With PET-OMat-S (machine-learned potential), we obtain for Pt$_{2}$Co$_{3}$Si$_{10}$ (I4/mmm) a G$_{VRH}$ of 48.98 GPa, a VRH-averaged elastic modulus E of 132.1 GPa, an elastic constant C$_{11}$ of 228.2 GPa, an elastic constant C$_{12}$ of 74.91 GPa, an elastic constant C$_{13}$ of 123.5 GPa and an elastic constant C$_{33}$ of 205.4 GPa.
Calculations on ordered In$_{2}$S$_{1.5}$Se$_{1.5}$ (R32) ((10$\bar{1}$0) in-plane biaxial strain of -3.6%) with r2SCANh (remark: doubtful: the step to a band edge, which was taken from another method's bands, may not hold here) yield a computed electronic band gap of 0.69 eV.
With DFT (PBEsol), we obtain for a nanosheet of Al$_{4}$TeSe$_{2}$S (uniaxial strain of +2% in the sheet plane, transverse to the shortest primitive vector) a harmonic average of the effective mass of holes over crystal directions of 0.232 mₑ, an E$_{strained}$ − E$_{unstrained}$ of 2.379 meV/atom and a uniaxial membrane stress (negative in compression) of 1.285 N/m.
Calculations on Co$_{4}$Nb$_{3}$Ti (P4/mmm) ((001) plane strained biaxially by +2%, remaining dimensions unchanged) with DFT (PBE) yield a nearest-neighbor distance averaged over all atoms of 2.656 Å, a shortest Nb–X distance (X in the first shell) of 2.682 Å and a longest center-to-vertex distance in the Nb coordination polyhedron of 3.121 Å.
With r2SCAN meta-GGA, we obtain for Pt$_{5}$Pd$_{4}$Fe$_{2}$Mn (Pmm2) (uniaxial strain ∥ [010]: +2%, transverse dimensions constant) an electronic density of states near the Fermi level (within about 0.4 eV) of 0.668 states/eV per atom, a near-E$_{F}$ spin polarization of -20.49 % and a maximum site-projected spin moment of 4.052 μ_B.
With DFT (PBEsol), we obtain for tetragonal MoB (uniaxial strain ∥ [110]: +2%, transverse dimensions constant) a nearest-neighbor distance averaged over all atoms of 2.090 Å, a shortest Mo–X distance (X in the first shell) of 2.303 Å and a longest center-to-vertex distance in the Mo coordination polyhedron of 2.495 Å.
Calculations on ScInN2 (P4/mmm) with DFT (PBEsol) yield an atomic volume of 11.9 Å^3/atom.
With GW (G₀W₀@PBE), we obtain for ordered AlSb$_{0.75}$P$_{0.25}$ (P$\bar{4}$3m) (uniaxial strain ∥ [111]: +3%, transverse dimensions constant) a computed electronic band gap of 1.24 eV.
Calculations on Sc2AlIn3N6 (C2/m) (+1.12% shear strain between [100] and [010]) with DFT-LDA yield a harmonic average of the effective mass of holes over crystal directions of 0.482 mₑ, an E$_{strained}$ − E$_{unstrained}$ of 0.611 meV/atom and a tangential stress of 1.559 GPa.
With DFT (PBEsol), we obtain for AlIn$_{2}$PAs$_{2}$ (Imm2) an atomic volume of 25.2 Å^3/atom.
Calculations on BiSbSe$_{2}$Te (R3m) with PET-OMAD-S+D3(BJ) (machine-learned potential) yield an atomic volume of 27.2 Å^3/atom.
Calculations on PtFe (Pm$\bar{3}$m) (fixed FeNi cell) with DFT (PBEsol) yield a magnetic moment per atom of 1.47 Bohr magnetons per atom. When unstrained PtFe (L1_0, P4/mmm) is measured, the saturation moment per atom is 1.7 μB (approximate value, magnetometry).
With r2SCAN meta-GGA, we obtain for Sr2MgReO6 (Fm-3m) an electronic density of states near the Fermi level (within about 0.2 eV) of 0.326 states/eV per atom, a near-E$_{F}$ spin polarization of 99.29 %, a G$_{VRH}$ of 76.60 GPa, a VRH-averaged elastic modulus E of 195.8 GPa, an elastic constant C$_{11}$ of 239.1 GPa and an elastic constant C$_{12}$ of 101.3 GPa.
With DFT (PBEsol), we obtain for NbTaLi$_{2}$P$_{2}$F$_{2}$ (P$\bar{6}$m2) a computed electronic band gap of 0.00 eV.
Calculations on WS$_{3}$ (Pm$\bar{3}$m) with DFT (PBEsol) yield an atomic volume of 25.0 Å^3/atom.
Calculations on MgCdZnO3 (P3m1) (+3% uniaxial strain along [0001]) with revPBE+D3 yield an atomic volume of 13.9 Å^3/atom.
With DFT (PBEsol), we obtain for TaSi$_{2}$ (I4/mmm) a crystal density of 9.116 g cm⁻³, a nearest-neighbor distance averaged over all atoms of 2.666 Å, a length of lattice vector a of 3.254 Å, a c-axis length of 8.156 Å and an average of the 12 shortest interatomic distances from the Ta site of 2.780 Å. As measured, TaSi2 (hexagonal, P6222) has a density of 9.14 g/cm³ (theoretical density).
Calculations on LaSi$_{2}$TaO$_{8}$ (I$\bar{4}$m2) with HSE06@PBE yield a computed lowest direct band-gap energy E$_{dir}$ of 5.123 eV.
Calculations on PbSnGeSi (Pmm2) ((001) in-plane biaxial strain of +1.5%) with PET-OMAD-S (machine-learned potential) yield an atomic volume of 29.5 Å^3/atom.
Calculations on Zr$_{2}$Pb$_{4}$Sb$_{2}$O$_{13}$ (Imm2) (at p = 3 GPa) with PET-MAD-S 1.6 (machine-learned potential) yield an atomic volume of 14.3 Å^3/atom.
Calculations on MnAl (Pm-3m) (+1.5% shear strain between [110] and [001]) with PET-OMat-S (machine-learned potential) yield an E$_{strained}$ − E$_{unstrained}$ of 1.017 meV/atom and a tangential stress of 1.747 GPa.
With r2SCAN+rVV10, we obtain for ordered WSe$_{0.25}$S$_{1.75}$ (Cm) a harmonic average of the effective mass of holes over crystal directions of 0.675 mₑ.
With DFT (PBE), we obtain for Sn4TeS3Se4 (P3m1) (remark: doubtful: it includes the strain energy of another functional's geometry) a ΔH$_{f}$ of -0.29 eV atom⁻¹.
Calculations on tetragonal BaCaTi2O6 (P4/mmm, No. 123) (under biaxial strain of +1.5% in the (001) plane) with DFT (PBEsol) yield an E$_{strained}$ − E$_{unstrained}$ of 5.790 meV/atom and an average in-plane stress (tensile positive) of 5.303 GPa.